Crystal; System; Theory; Remark; Result
4H-SiC; cobalt interstitial, 4H polytype, charge +1, 2 unpaired electrons, no free-carrier scattering, 1e20 defects/cm³; r2SCAN + T-matrix and Boltzmann transport; "this method missed its lab check on dopants that give free carriers; the defect's scattering is probably a little low; leaves out scattering by the defect's spin or reorientation"; "mean phonon-defect scattering rate τ⁻¹ at 2 THz from the force-constant perturbation V_K alone 0.022 ns⁻¹; mean phonon-defect scattering rate τ⁻¹ at 3 THz from the force-constant perturbation V_K alone 0.12 ns⁻¹; mean phonon-defect scattering rate τ⁻¹ at 4 THz from the force-constant perturbation V_K alone 0.42 ns⁻¹; mean phonon-defect scattering rate τ⁻¹ at 6 THz from the force-constant perturbation V_K alone 3.2 ns⁻¹; mean phonon-defect scattering rate τ⁻¹ at 8 THz from the force-constant perturbation V_K alone 35 ns⁻¹; mean phonon-defect scattering rate τ⁻¹ at 12 THz from the force-constant perturbation V_K alone 84 ns⁻¹"
bixbyite In2O3; manganese replacing indium, C2-symmetric In site, charge +2, 2 unpaired electrons, no free-carrier scattering, 1e20 defects/cm³; r2SCAN + T-matrix and Boltzmann transport; "this method missed its lab check on dopants that give free carriers; the defect's scattering is probably a little low; leaves out scattering by the defect's spin or reorientation; sensitive to a small gap between the defect's levels"; "mean phonon-defect scattering rate τ⁻¹ at 0.5 THz from the force-constant perturbation V_K alone 0.029 ns⁻¹; mean phonon-defect scattering rate τ⁻¹ at 1 THz from the force-constant perturbation V_K alone 0.47 ns⁻¹; mean phonon-defect scattering rate τ⁻¹ at 1.5 THz from the force-constant perturbation V_K alone 2.7 ns⁻¹; mean phonon-defect scattering rate τ⁻¹ at 2 THz from the force-constant perturbation V_K alone 11 ns⁻¹; mean phonon-defect scattering rate τ⁻¹ at 3 THz from the force-constant perturbation V_K alone 78 ns⁻¹; mean phonon-defect scattering rate τ⁻¹ at 4 THz from the force-constant perturbation V_K alone 78 ns⁻¹"
beta-Ga2O3; niobium replacing gallium, octahedral Ga site, charge +1, 1 unpaired electron, no free-carrier scattering, 1e20 defects/cm³; r2SCAN + T-matrix and Boltzmann transport; "this method missed its lab check on dopants that give free carriers; the defect's scattering is probably a little low; leaves out scattering by the defect's spin or reorientation; the longest shear waves are probably too slow"; mean phonon-defect scattering rate τ⁻¹ at 1 THz from the force-constant perturbation V_K alone 0.086 ns⁻¹